First-principles data

layered LiCrO2 (space group R-3m), (0001) surface / DFT (r2SCAN) / surface energy γ 1.15 J/m²
Na7Li (space group Fm-3m), (100) surface / DFT (r2SCAN) / surface energy γ 0.24 J/m²
(0 0 1)-oriented PbIn$_{16}$Se$_7$S$_{16}$ surface (space group C2) / DFT (r2SCAN) (remark: may be polar) / surface energy γ 0.40 J/m²
Ba3Mg2Sn3 (space group Cmcm), (010) surface, another cut / DFT (r2SCAN) / surface energy γ 0.31 J/m²